DFT results

formula & symmetry & method & result \\
\hline
Ca23BiGe4O32 & Amm2 & hybrid DFT (HSE06) & formation enthalpy -2.66 eV/atom \\
Ba2Zr2O5 & P4/mmm & DFT (r2SCAN) & calculated E_gap 0.00 eV \\